Within HSEsol, BiNa₂Rb₄As (space group C2/m) (remark: doubtful: it includes the strain energy of another functional's geometry) is found to have an E_mix (ref. Rb₂NaBi and Rb₂NaAs, both P63/mmc) of 10.12 meV per atom.
Within DFT (r2SCAN), ZnAg₃Sc₂Mg₂ (space group P4̄m2) is found to have a formation enthalpy of -0.29 eV atom⁻¹.